When the (100) surface of BaRuZnP (space group P4/nmm) (7.9 Å film) is calculated with HSE06, the work function is 2.84 eV.
When a neutral Au vacancy (next to 4 Bi, 3 In and 1 Sb) in Au4In4Bi3Sb (space group Cm) (36-atom cell, from the pure elements) is calculated with PBEsol, the defect formation energy is 0.62 eV.
We ran r2SCAN-L on Cs3InBr4 (space group I4/mmm) and found that its energy of formation is -1.72 eV per atom.
When the K₂CsBr₃(010) surface (space group Immm, #71) (t_film = 3.4 Å) is calculated with r2SCAN, the computed band gap is 5.00 eV.
We ran PBEsol on the PtSrO₃(101̄1) surface (space group R3̄, #148) (t_film = 9.2 Å) and found that its electron affinity is 4.86 eV.
We ran HSE06 on a neutral Se vacancy (V_Se) (site 3 of 6) in Mo₃TaSe₆Te₂ (space group Cm, #8) (periodic cell with 24 atoms) (remark: doubtful: the average over energy may be far from the value at the Fermi level itself, and can even change the other way) and found that its density of states within about 0.4 eV of the Fermi level is 0.138 states/eV per atom.
We ran GW (G0W0 from r2SCAN) on IrRb₄O₄ (space group I4/m, #87) (remark: not the ground state) and found that its computed widest gap near the Fermi level is 2.856 eV and its computed gap between filled and empty levels is 2.856 eV.
We ran r2SCAN+rVV10 on an Au-for-Cu substitution (Au_Cu) in wurtzite-stannite Cu₂MgSiSe₄ (1 of 8 replaced) (remark: doubtful: it includes the strain energy of another functional's geometry) and found that its substitution energy is 0.78 eV.
We ran r2SCAN on Bi₄Ca₃SrBa₄ (space group I4̄2m, #121) and found that its density is 5.459 g/cm³, its mean distance to the nearest neighbour is 3.503 Å, its lattice constant a is 7.216 Å, its lattice constant c is 18.61 Å, its mean distance from Ca to its 8 nearest neighbours is 3.504 Å and its mean distance from Sr to its 8 nearest neighbours is 3.525 Å.
We ran r2SCAN on TaTi4Pt3 (space group Cmmm) and found that its energy of formation is -0.71 eV per atom.
When Cr15Sb (space group Cm) (middle pair) is calculated with MS0 (remark: doubtful: it includes the strain energy of another functional's geometry), the interaction energy of the pair (negative for attraction) is -0.162 eV.
When La substituting for Ca in Sr2Ca6Ir (space group Fm-3m) (1 in 24) is calculated with PET-OMAD-S (machine-learned potential), the substitution energy is 0.25 eV.
We ran r2SCAN on an Au-for-Co substitution (Au_Co) (12-fold site) in Co₇Ti₄Ge₃Si₃ (space group R3m, #160) (1 of 14 replaced) and found that its substitution energy is 1.78 eV.
When Al₈PNAs₂Bi₂Sb₂ (space group Pm, #6) is calculated with HSE06 (remark: doubtful: it includes the strain energy of another functional's geometry), the energy of mixing from Al4PAsBiSb and Al4NAsBiSb in the Pm structure is 62.22 meV/atom.
When a Ta-for-Zr substitution (Ta_Zr) in Ni₉ZrMg₂ (space group R3̄m, #166) (1 of 4 replaced) is calculated with vdW-DF2 (remark: doubtful), the net spin moment of the cell is 0.055 μB and the largest spin moment on one atom is 0.002 μB.
When the Pd₃Ir(100) surface (space group I4/mmm, #139) (t_film = 3.9 Å) is calculated with HSE06, the computed band gap is 0.00 eV.
We ran PBEsol on TiGa6 (space group P63/mmc) and found that its density of states within about 0.4 eV of the Fermi level is 0.374 states/eV per atom.
We ran HSE06 on the Ti₂Hf₃N₅(001) surface (space group I4/mmm, #139) (t_film = 11.0 Å) and found that its density of states within about 0.2 eV of the Fermi level is 0.339 states/eV per atom.
We ran PBEsol+D3(BJ) on a neutral H vacancy (site 4 of 4) in AlH3 (space group Cmcm) (72-atom cell) and found that its net spin moment of the cell is 1 μB and its largest spin moment on one atom is 0.079 μB.
We ran PBEsol on the (001) surface of FeB-type HfSi (space group Pnma) (10.4 Å film) and found that its work function is 4.09 eV.
When Al₂Ga₃As₄Sb (space group Cm, #8) is calculated with LDA, the hole mass (harmonic mean over directions) is 0.102 m_e.
When a Pt-for-Ru substitution (Pt_Ru) (next to 5 Ni, 3 Ru and 6 Si) in NiRuSi (space group P3m1, #156) (dopant: Pt, 16.7%) is calculated with PBEsol, the density of states within about 0.4 eV of the Fermi level is 0.591 states/eV per atom.
When InAlGaSe3 (space group Cm) is calculated with r2SCAN+D3(BJ), the hole mass (harmonic mean over directions) is 1.896 m_e and the energy of mixing from InGa2Se3 and InAl2Se3 in the C2/m structure is -4.654 meV/atom.
When the scandium sesquitelluride(010) surface (space group P2₁/m, #11) (t_film = 10.1 Å) is calculated with MS1, the ionization potential is 5.37 eV.